An interstitial As atom in Zn₄SeS₃ (P4̄3m, #215) (alloy with an ordered atomic arrangement) was studied in HSE06 hybrid DFT, where its distance from the As atom to its nearest neighbour, S (charge +1) equals 2.28 Å, its distance from the As atom to its nearest neighbour, S (charge 0) equals 2.15 Å and its distance from the As atom to its nearest neighbour, S (charge -1) equals 2.23 Å.

A substitutional As impurity at the S site in orthorhombic antimony sulfide (4c site, 3-fold coordinated by antimony, average site–Sb distance 2.72 Å) was studied in DD-RSH-CAM, where its distance from the As atom to its nearest neighbour, S (charge +5) equals 2.24 Å, its displacement of the As atom from the lattice site (charge +5) equals 2.22 Å, its distance from the As atom to its nearest neighbour, Sb (charge -1) equals 2.62 Å and its displacement of the As atom from the lattice site (charge -1) equals 0.20 Å.